compound	space group	system	functional	electronic density of states near the Fermi level (within about 0.4 eV) [states/eV per atom]
RuCu3Al8	Pm-3m	Pd substituting for Cu, 1 in 6	optB88-vdW	0.427